First-principles data

Crystal & System & Functional & Remark & Result \\
\hline
bixbyite In2O3 & (N_O + Ge_In) complex, charge 0, on the In site with 6 O at 2.18 Å, atom: In with 1 N at 2.15 Å and 5 O at 2.15 to 2.26 Å, 2.1 Å from the defect & HSE06 ΔSCF on r2SCAN geometries & such values missed their lab check, which had only other elements & core-level In 3d binding-energy shift (relative to the same site in the perfect crystal) -0.29 eV; core-level In 3d binding-energy shift (relative to the mean over In's sites in the perfect crystal) -0.27 eV \\
amorphous multicomponent oxide with In, Ga and Zn cations in a mole ratio of 2:1:1 & In atom (with a share of the trapped electrons; neighbours O at 2.11, 2.12 and 2.21 Å; nearest metal Zn at 2.66 Å; 4.05 Å from the defect) at interstitial H (charge -1; as a hydroxyl; nearest metals Zn at 2.5 Å, Zn at 2.6 Å, In at 2.6 Å, In at 2.8 Å and Ga at 2.8 Å) & r2SCAN ΔSCF & not checked against measurements; a learned potential made the glass; metals trap two of the electrons, and in HSE06 such forms are almost never as stable as charge +1; includes a lasting rearrangement of the glass; without the cell's charged background, about 0.2 eV higher per unit of positive charge & core-level In 3d binding-energy shift (relative to its element's mean in the defect-free film) -0.17 eV \\
amorphous In-Ga-Zn oxide (In:Ga:Zn = 4:2:3) & In atom (neighbours O at 2.10, 2.11, 2.13, 2.15 and 2.26 Å; nearest metal Ga at 3.10 Å; 2.26 Å from the defect) at an O vacancy (charge +2; the missing O was bonded to 4 In; nearest metals In at 2.3 Å, In at 2.3 Å, In at 2.6 Å, In at 2.6 Å and In at 3.3 Å) & r2SCAN ΔSCF & not checked against measurements; a learned potential made the glass; without the cell's charged background, about 0.2 eV higher per unit of positive charge & core-level In 3d binding-energy shift (relative to its element's mean in the defect-free film) 0.38 eV \\
low-density amorphous InGaZnO4 (4.75 g/cm³) & In atom (with a share of the trapped electrons; neighbours O at 2.10, 2.14 and 2.21 Å; nearest metal Zn at 2.63 Å; 4.96 Å from the defect) at interstitial H (charge -1; as a hydroxyl; nearest metals Zn at 2.4 Å, In at 2.7 Å, Ga at 3.0 Å, Zn at 3.4 Å and Zn at 4.0 Å) & r2SCAN ΔSCF & not checked against measurements; a learned potential made the glass; metals trap two of the electrons, and in HSE06 such forms are almost never as stable as charge +1; includes a lasting rearrangement of the glass; without the cell's charged background, about 0.2 eV higher per unit of positive charge & core-level In 3d binding-energy shift (relative to its element's mean in the defect-free film) -0.56 eV \\
amorphous multicomponent oxide with In, Ga and Zn cations in a mole ratio of 3:2:1 & In atom (neighbours O at 2.12, 2.16, 2.16 and 2.22 Å; H at 1.79 Å; nearest metal In at 3.23 Å; 1.79 Å from the defect) at an O vacancy holding one H (charge -1; as H on metal; the missing O was bonded to 2 In, 1 Ga and 1 Zn; nearest metals Ga at 2.1 Å, In at 2.1 Å, Zn at 2.4 Å, In at 2.5 Å and In at 3.6 Å) & LAK ΔSCF on r2SCAN geometries & not checked against measurements; a learned potential made the glass; metals trap two of the electrons, and in HSE06 such forms are almost never as stable as charge +1; includes a lasting rearrangement of the glass; without the cell's charged background, about 0.2 eV higher per unit of positive charge & core-level In 3d binding-energy shift (relative to its element's mean in the defect-free film) -0.26 eV \\
amorphous In-Ga-Zn oxide (In:Ga:Zn = 10:1:1) & In atom (neighbours O at 2.06, 2.07, 2.13, 2.16 and 2.26 Å; nearest metal Ga at 2.92 Å; 2.65 Å from the defect) at interstitial H (charge +1; as a hydroxyl; nearest metals In at 2.5 Å, In at 2.7 Å, Ga at 2.7 Å, In at 2.8 Å and In at 2.9 Å) & HSE06 ΔSCF on r2SCAN geometries & not checked against measurements; a learned potential made the glass; includes a lasting rearrangement of the glass; without the cell's charged background, about 0.2 eV higher per unit of positive charge & core-level In 3d binding-energy shift (relative to its element's mean in the defect-free film) 0.28 eV \\
amorphous In-Ga oxide (In:Ga = 3:1) & In atom (with a share of the trapped electrons; neighbours O at 2.11, 2.15, 2.16, 2.25 and 2.35 Å; nearest metal In at 2.72 Å; 3.14 Å from the defect) at interstitial H (charge -1; as a hydroxyl; nearest metals In at 2.6 Å, In at 2.6 Å, In at 2.6 Å, In at 2.8 Å and In at 3.1 Å) & HSE06 ΔSCF on r2SCAN geometries & not checked against measurements; a learned potential made the glass; it may ionize in a larger cell; metals trap two of the electrons, and in HSE06 such forms are almost never as stable as charge +1; includes a lasting rearrangement of the glass; without the cell's charged background, about 0.2 eV higher per unit of positive charge & core-level In 3d binding-energy shift (relative to its element's mean in the defect-free film) -1.05 eV \\
amorphous multicomponent oxide with In, Ga and Zn cations in a mole ratio of 1:1:2 & In atom (neighbours O at 2.17, 2.24, 2.27, 2.31 and 2.37 Å; H at 1.76 Å; nearest metal In at 3.33 Å; 1.76 Å from the defect) at an O vacancy holding two H (charge 0; as two H on metals; the missing O was bonded to 2 In and 2 Zn; nearest metals Zn at 1.8 Å, In at 2.2 Å, In at 2.4 Å, Zn at 3.0 Å and Ga at 3.4 Å) & HSE06 ΔSCF on r2SCAN geometries & not checked against measurements; a learned potential made the glass & core-level In 3d binding-energy shift (relative to its element's mean in the defect-free film) 0.12 eV \\